formation of RuH(SiHCl2)(CO)3 from Ru(CO)3 and SiH2Cl2 by gas-phase oxidative addition by r2SCAN-D4//ωB97X-D3(BJ) (remark: the same calculation in ωB97M-V missed its lab check on transition metals' reaction enthalpies) → H(products) − H(reactants) at 298 K -185.8 kJ/mol
gas-phase reaction Al(C2H5)2(acac) → Al(C2H5)2 + acac, acac: acetylacetonate by CCSD(T)//PBE0-D3(BJ) (remark: not checked against measurements) → 298 K enthalpy of reaction 577.5 kJ/mol
gas-phase reaction V(OtBu)4 + H2O → V(OH)(OtBu)3 + tBuOH by ωB97M(2)//PBE0-D3(BJ) (remark: not checked against measurements) → molar enthalpy of reaction, Δ_rH_m, at 298 K 26.2 kJ/mol
the gas-phase reaction P(OiPr)3 → P(OH)(OiPr)2 + propene by ωB97M(2)//PBE0-D3(BJ) (remark: not checked against measurements) → molar enthalpy of reaction, Δ_rH_m, at 298 K 70.5 kJ/mol
gas-phase reaction WI6 + NH3 → WI5(NH2) + HI by PBE0-D3(BJ) (remark: not checked against measurements) → molar enthalpy of reaction, Δ_rH_m, at 298 K 10.2 kJ/mol, reaction entropy ΔS_r (298 K, 1 bar) 26 J/(mol K)
gas-phase silylation Rh(acac)(cod) + SiH4 → Rh(SiH3)(cod) + Hacac, Hacac: acetylacetone (enol), acac: acetylacetonate, cod: 1,5-cyclooctadiene by PW6B95-D3(BJ)//ωB97X-D3(BJ) (remark: not checked against measurements) → H(products) − H(reactants) at 298 K 137.4 kJ/mol
gas-phase reaction Ta(tBu)Cl4 → TaHCl4 + Me2C=CH2 by ωB97M-V//PBE0-D3(BJ) (remark: not checked against measurements) → molar enthalpy of reaction, Δ_rH_m, at 298 K 86.0 kJ/mol, Gibbs free energy of reaction at 298 K and 1 bar 35 kJ/mol, Gibbs free energy of reaction at 500 K and 1 bar 0.0 kJ/mol, Gibbs free energy of reaction at 700 K and 1 bar -35 kJ/mol
gas-phase reaction AlBr2I → AlBrI + Br by r2SCAN-D4//PBE0-D3(BJ) (remark: not checked against measurements) → 298 K enthalpy of reaction 394.7 kJ/mol
the gas-phase ligand exchange InF3 + AlI3 → InF2I + AlFI2 by r2SCAN-D4//ωB97X-D3(BJ) (remark: not checked against measurements) → H(products) − H(reactants) at 298 K -129.6 kJ/mol
gas-phase reaction InCl2(NEt2) → InHCl2 + EtN=CHMe by ωB97M-V//PBE0-D3(BJ) (remark: not checked against measurements) → molar enthalpy of reaction, Δ_rH_m, at 298 K 73.9 kJ/mol, Gibbs free energy of reaction at 298 K and 1 bar 22 kJ/mol, Gibbs free energy of reaction at 500 K and 1 bar -17 kJ/mol, Gibbs free energy of reaction at 700 K and 1 bar -56 kJ/mol
gas-phase reaction Y(NHtBu)3 → Y(NH2)(NHtBu)2 + Me2C=CH2 by CCSD(T)//PBE0-D3(BJ) (remark: not checked against measurements) → molar enthalpy of reaction, Δ_rH_m, at 298 K 67.0 kJ/mol
vapor-phase conversion of Ni(CH2CHCH2)2 and Al(CH3)3 into Ni(CH2CHCH2)(CH3) and Al(CH2CHCH2)(CH3)2 by exchange of ligands by r2SCAN-D4//ωB97X-D3(BJ) (remark: not checked against measurements) → H(products) − H(reactants) at 298 K 147.7 kJ/mol
homogeneous gas reaction SiBr4 + SiCl3 → SiBr3 + SiBrCl3 (abstraction route) by PW6B95-D3(BJ)//ωB97X-D3(BJ) → H(products) − H(reactants) at 298 K -16.0 kJ/mol
homogeneous gas reaction NbCl5 + SiH3 → NbCl4 + SiH3Cl (abstraction route) by r2SCAN-D4//ωB97X-D3(BJ) (remark: the same calculation in ωB97M-V missed its lab check on transition metals' reaction enthalpies) → H(products) − H(reactants) at 298 K -137.5 kJ/mol
the gas-phase reaction TaBr5 + H2O → TaBr4(OH) + HBr by ωB97M-V//PBE0-D3(BJ) (remark: not checked against measurements) → molar enthalpy of reaction, Δ_rH_m, at 298 K -12.4 kJ/mol, Gibbs free energy of reaction at 298 K and 1 bar -16 kJ/mol, Gibbs free energy of reaction at 500 K and 1 bar -20 kJ/mol, Gibbs free energy of reaction at 700 K and 1 bar -24 kJ/mol
gas-phase reaction Zn(NEt2)2 → ZnH(NEt2) + EtN=CHMe by ωB97M-V//PBE0-D3(BJ) (remark: not checked against measurements) → molar enthalpy of reaction, Δ_rH_m, at 298 K 85.2 kJ/mol, Gibbs free energy of reaction at 298 K and 1 bar 29 kJ/mol, Gibbs free energy of reaction at 500 K and 1 bar -12 kJ/mol, Gibbs free energy of reaction at 700 K and 1 bar -54 kJ/mol
the gas-phase reaction CH3C(CH3)C(CH3)CH3 → CH3C(CH3)CCH3 + CH3 by r2SCAN-D4//PBE0-D3(BJ) (remark: not checked against measurements) → 298 K enthalpy of reaction 365.5 kJ/mol
gas-phase protolysis Ni(CH2CHCH2)Cp + HI → NiCpI + CH3CHCH2 by CCSD(T)//ωB97X-D3(BJ) (remark: the same calculation in ωB97M-V missed its lab check on transition metals' reaction enthalpies; a large T1 diagnostic) → H(products) − H(reactants) at 298 K -41.5 kJ/mol
gas-phase reaction GeI4 + NH3 → GeI3(NH2) + HI by CCSD(T)//PBE0-D3(BJ) (remark: not checked against measurements) → molar enthalpy of reaction, Δ_rH_m, at 298 K 59.9 kJ/mol
homogeneous gas-phase conversion of Ir(acac)(CO)2 and BCl3 into IrCl(CO)2 and BCl2OC(CH3)(CHC(CH3)(O)) by exchange of ligands, acac: acetylacetonate by ωB97M-V//ωB97X-D3(BJ) (remark: not checked against measurements) → H(products) − H(reactants) at 298 K -10.1 kJ/mol, ΔG_rxn (100 °C, 1 bar) -19.5 kJ/mol, ΔG_rxn (200 °C, 1 bar) -22.0 kJ/mol, ΔG_rxn (300 °C, 1 bar) -24.4 kJ/mol, ΔG_rxn (400 °C, 1 bar) -26.9 kJ/mol
gas-phase reaction GaCl2(NEtMe) → GaCl2(NHMe) + C2H4 by r2SCAN-D4//PBE0-D3(BJ) (remark: not checked against measurements) → molar enthalpy of reaction, Δ_rH_m, at 298 K 85.0 kJ/mol
the gas-phase protolysis WOCl4 + N2H4 → WO(NH2NH)Cl3 + HCl by PBE0-D3(BJ)//ωB97X-D3(BJ) (remark: the same calculation in ωB97M-V missed its lab check on transition metals' reaction enthalpies) → H(products) − H(reactants) at 298 K -29.8 kJ/mol
the gas-phase ligand exchange B(CH3)3 + SiH2Cl2 → BCl(CH3)2 + SiH2ClCH3 by PW6B95-D3(BJ)//ωB97X-D3(BJ) (remark: not checked against measurements) → H(products) − H(reactants) at 298 K -10.9 kJ/mol
formation of SiH3 and OH from SiH4 and a free O atom via gas-phase abstraction by CCSD(T)//ωB97X-D3(BJ) → H(products) − H(reactants) at 298 K -41.3 kJ/mol
the gas-phase insertion SiH2(CH3)2 + SiH2 → CH3SiH(CH3)SiH3 by r2SCAN-D4//ωB97X-D3(BJ) → H(products) − H(reactants) at 298 K -247.9 kJ/mol
gas-phase reaction BiEt3 + H2O → BiEt2(OH) + C2H6 by ωB97M(2)//PBE0-D3(BJ) (remark: not checked against measurements) → molar enthalpy of reaction, Δ_rH_m, at 298 K -36.8 kJ/mol
the gas-phase reaction HfCl3(OEt) → HfCl3(OH) + C2H4 by r2SCAN-D4//PBE0-D3(BJ) (remark: not checked against measurements) → molar enthalpy of reaction, Δ_rH_m, at 298 K 77.6 kJ/mol
the gas-phase reaction HfCl3(NEtMe) → HfCl3(NHMe) + C2H4 by PBE0-D3(BJ) (remark: not checked against measurements) → molar enthalpy of reaction, Δ_rH_m, at 298 K 99.6 kJ/mol, reaction entropy ΔS_r (298 K, 1 bar) 166 J/(mol K)
gas-phase reaction Nb(OMe)5 + H2O → Nb(OH)(OMe)4 + MeOH by ωB97M(2)//PBE0-D3(BJ) (remark: not checked against measurements) → molar enthalpy of reaction, Δ_rH_m, at 298 K 7.1 kJ/mol
gas-phase reaction GeBr4 + NH3 → GeBr3(NH2) + HBr by ωB97M-V//PBE0-D3(BJ) (remark: not checked against measurements) → molar enthalpy of reaction, Δ_rH_m, at 298 K 48.0 kJ/mol, Gibbs free energy of reaction at 298 K and 1 bar 41 kJ/mol, Gibbs free energy of reaction at 500 K and 1 bar 36 kJ/mol, Gibbs free energy of reaction at 700 K and 1 bar 29 kJ/mol
the gas-phase reaction Ge2H6 + NH3 → GeH3(NH2) + GeH4 by PBE0-D3(BJ) (remark: not checked against measurements) → molar enthalpy of reaction, Δ_rH_m, at 298 K 40.3 kJ/mol, reaction entropy ΔS_r (298 K, 1 bar) 1 J/(mol K)
the gas-phase protolysis Zn(C2H5)2 + N2H4 → Zn(NH2NH)(C2H5) + C2H6 by ωB97M-V//ωB97X-D3(BJ) → H(products) − H(reactants) at 298 K -45.3 kJ/mol, ΔG_rxn (100 °C, 1 bar) -44.2 kJ/mol, ΔG_rxn (200 °C, 1 bar) -43.8 kJ/mol, ΔG_rxn (300 °C, 1 bar) -43.4 kJ/mol, ΔG_rxn (400 °C, 1 bar) -43.0 kJ/mol